Au₃Pd₈(001) surface in #12, film thickness 9.7 Å; HSE06; WF: 5.00 eV
Sc3Rh2PdGa3 in P-62m, (10-10) surface, 6.2 Å film; r2SCAN+SOC; WF: 3.57 eV